Computed values

1. Ga₂Al₄N₅As (No. 8), carbon replacing nitrogen (site 2 of 5), 1 out of 10: r2SCAN+D3(BJ) substitution energy E_sub 2.3 eV
2. RhSbSe (P213), Pb substituting for Sb, 1 in 16: TPSS (remark: doubtful: it includes the strain energy of another functional's geometry) substitution energy E_sub 1.2 eV
3. TaNiSi (No. 62), (100) surface plane, 9.2 Å thick: HSE06 calculated electronic band gap 0.0 eV
4. Nb₃ZnIn₂ (No. 123): PBEsol V/N 18 Å3/atom
5. Pd3AgSe6 (R3), neutral Ag-on-Pd antisite (site 1 of 3), 40-atom cell, from the pure elements: PBEsol formation enthalpy 1.1 eV
6. 4H-tin disulfide, beryllium replacing tin, 1 out of 8: r2SCAN+rVV10 substitution energy E_sub 0.6 eV
7. IrNi₃Se₈ (No. 164), free-standing 2D crystal, 2 layers thick: HSE06+D3(BJ) calculated electronic band gap 0.0 eV
8. Co₃Sn₄ (No. 166): PBEsol E_form -0.1 eV per atom